According to PBE, AgBi2F12 (P-1) has a magnetic moment per atom of 0.0 μ_B/atom.
At the r2SCAN level, NaSrFe2O6 (R3) (remark: the magnetic order is undecided) shows a magnetic moment per atom of 0.1 μ_B/atom.
At the r2SCAN level, Tl2BeF4 (thallium fluoroberyllate) (P-3m1) shows a magnetic moment per atom of 0.0 μ_B/atom.
According to r2SCAN, BaUS3 (Pnma) has a magnetic moment per atom of 0.4 μ_B/atom.
At the r2SCAN level, KMn4P3 (P4/mmm) shows a magnetic moment per atom of 0.0 μ_B/atom.
According to r2SCANh, Na3GaGeO5 (P212121) has a magnetic moment per atom of 0.0 μ_B/atom.
At the r2SCAN+rVV10 level, Li5AuAs2 (Pmma) shows a magnetic moment per atom of 0.0 μ_B/atom.
At the r2SCAN+U level, La2AgFeO6 (P21/c) shows a magnetic moment per atom of 0.3 μ_B/atom.